DFT results

Compound, Symmetry, Case, Functional, Remark, Result, experimental value
WAlO4, "Cmmm, No. 65", "Si at the O position (Si_O) (next to 1 Al and 2 W), dopant: Si, 25%", HSE, -, electronic density of states near the Fermi level (within about 0.4 eV) 0.164 states/eV per atom, -
PtHg4Cu3, Pmmm, -, r2SCAN-L, doubtful: it includes the strain energy of another functional's geometry, formation enthalpy 0.22 eV/atom, -
Cr2O3, "Immm, No. 71", -, SOGGA, not the ground state, theoretical E_gap 0.00 eV, Cr2O3 (R-3c): band gap = 3.4 eV
BeZn3Te3S, "R3m, No. 160", -, HSE, -, formation enthalpy -0.62 eV/atom, -
CdSnZnO3, "P21/m, No. 11", "Ga at the Zn position (Ga_Zn), sublattice concentration 1/4", HSE06+D3(BJ), -, theoretical largest energy gap near the Fermi level 1.464 eV; theoretical energy gap between occupied and unoccupied states 0.000 eV, -
Sc6CuTe2, P-62m, "neutral Cu-on-Te antisite, 27-atom cell, from the pure elements", GGA-PBEsol, -, defect formation energy 3.07 eV, -
Mo2Ru3Co3, "P-6m2, No. 187", "neutral Co vacancy (V_Co), 24-atom supercell", r²SCAN, -, average nearest-neighbor outward relaxation at the defect site 0.005 Å; largest displacement of a host atom 0.089 Å, -
SrCa3Rh, "P-1, No. 2", -, r²SCAN, -, cell length a 6.877 Å; b-axis length 7.785 Å; c-axis lattice parameter 7.924 Å; crystal density 2.865 g/cm^3; ⟨d_NN⟩ 2.885 Å; minimum interatomic distance 2.795 Å, -